transition state for the gas-phase protolysis reaction Ta(CH₃)₃Cl₂ + CH₃OH → Ta(CH₃O)(CH₃)₂Cl₂ + CH₄, on the singlet potential energy surface
functional: ωB97X-D3(BJ)
breaking Ta–C bond length: 2.38 Å
MBO of the breaking Ta–C bond: 0.69
breaking H–O bond length: 1.14 Å
MBO of the breaking H–O bond: 0.51
forming Ta–O bond length: 2.10 Å
Ta–O Mayer bond order (forming bond): 0.58